Computed values

With DFT-PBEsol, we obtain for CrSi2-type tantalum digermanide a ρ of 11.41 g/cm³, a mean nearest-neighbor separation of 2.653 angstrom, a lattice constant a of 4.943 angstrom, a c lattice constant of 6.732 angstrom and an average distance d_avg from Ge to the 14 nearest atoms of 2.936 angstrom. Experimentally, it has a density of 11.28 g/cm³ (CrSi2 type, pycnometric) and a = 4.95, c = 6.74 Å (hexagonal).
With DFT-PBEsol, we obtain for the neutral Co vacancy (4-fold site) in tricobalt tetrasulfide [I41/amd] (28-atom host supercell) an average outward movement of the atoms coordinating the defect site of 0.025 angstrom and a maximum host-atom displacement of 0.048 angstrom.
With DFT-PBEsol, we obtain for ordered Ga0.5Al0.5N [Pmc21] a calculated band gap Eg of 2.96 eV.
Calculations on the neutral Cl vacancy (site 1 of 3) in Cs5RbCl6 [P-3m1] (36-atom host supercell) with DFT-HSE06 (remark: doubtful) yield a total spin magnetic moment of the cell of 1 μ_B.
With WC, we obtain for C substituting for N (site 1 of 2) in HfWN [P31m] (16.7% C) a DOS within ~0.4 eV of EF of 0.298 states/eV per atom.
With DFT-PBEsol, we obtain for an ordered Ca2Si0.5Ge0.5(101) slab [P4/mmm] (t_film = 16.4 Å) a γ_surf of 0.54 J/m².
With DFT-PBE, we obtain for an ilmenite-type lithium niobate(0001) slab [R-3] (t_film = 18.9 Å) a calculated lowest direct bandgap of 3.987 eV. Measurements on bulk LiNbO3 (R3c) find a smallest direct gap of 3.9 eV (single crystal, 298 K, direct transition).
With MACE-MPA-0 (machine-learned potential), we obtain for Ti2PdAu [Pmm2] a polycrystalline shear modulus in the Voigt-Reuss-Hill approximation of 33.35 GPa and an E_Hill of 93.16 GPa.
Calculations on C substituting for N in tungsten mononitride [P63mc] (substitution level 1/18) with DFT-r2SCAN (remark: doubtful: it includes the strain energy of another functional's geometry) yield a ΔE_sub of 1.48 eV.
Calculations on ordered Hf0.25Ti0.25Zr0.5O2 [P-1] with DFT (LDA) yield a volume of 11.8 A^3/atom.
With r²SCAN+rVV10, we obtain for the neutral In vacancy (site 2 of 6) in GaIn6P7 [R3m] (42-atom host supercell) (remark: doubtful: the moment doesn't fit the electron count, so bands are partly filled on this k-mesh) a total spin magnetic moment of the cell of 1.518 μ_B and a largest on-site spin moment of 0.220 μ_B.
With DFT-PBEsol, we obtain for Sc2BiO4Cl [P4/mmm] a bulk modulus K of 106 GPa.
With DFT-PBEsol, we obtain for Bi3Sb [Fm-3m] a Γ-point frequency of the computational cell's topmost phonon branch of 63.01 1/cm.
With DFT-PBEsol, we obtain for a strontium sulfite(010) slab [P21/m] (t_film = 10.5 Å) an electron affinity (EA) of 2.00 eV.
With RPBE, we obtain for a TiGeSi(001) slab [C2/c] (t_film = 10.7 Å) a DOS within ~0.2 eV of EF of 0.620 states/eV per atom.
Calculations on chalcopyrite silver indium selenide [I-42d] with LAK yield a calculated band gap Eg of 0.63 eV. Measurements on it find a band gap of 1.2 eV.
Calculations on Hf substituting for Mo in Mo [Im-3m] (1 in 32) with LAK yield a DOS within ~0.4 eV of EF of 0.526 states/eV per atom.
With PET-OMAD-S (machine-learned potential), we obtain for the (010) surface of In3AlGa2P3As3 [Cm] (12.2 Å film) a γ_surf of 0.53 J/m².
Calculations on Mn substituting for Sc (site 3 of 3) in ordered Sc0.875Al0.125N [Cmmm] (substitution level 1/14) with DFT (LDA) (remark: doubtful: the moment doesn't fit the electron count, so bands are partly filled on this k-mesh) yield a total spin magnetic moment of the cell of 2.223 μ_B and a largest on-site spin moment of 2.138 μ_B.
Calculations on a free-standing 2D crystal of Bi2SSe2 [R-3m] (2 ML) with DFT-HSE06 yield a calculated lowest direct bandgap of 0.975 eV.
Calculations on an AuAg(010) slab [Pmmn] (t_film = 8.1 Å) with revPBE yield a vacuum work function of 4.36 eV.
Calculations on a sheet of HfSnMoS6 with AM05 yield an electron affinity (EA) of 5.39 eV.
With DFT-HSE06, we obtain for Sb substituting for Se (site 3 of 5) in a sheet of Sn3SSe5 (substitution level 1/15) (remark: doubtful) an ionization potential (IP) of 5.64 eV.
Calculations on W substituting for Ta in ordered Ta0.4Nb0.6C [R-3m] (substitution level 1/8) with DFT-r2SCAN yield a lattice constant a of 3.160 angstrom, a c lattice constant of 38.70 angstrom, an average distance from the dopant site to its 6 nearest neighbors of 2.219 angstrom and a ΔV/V (per-atom volumes) of -0.356 %.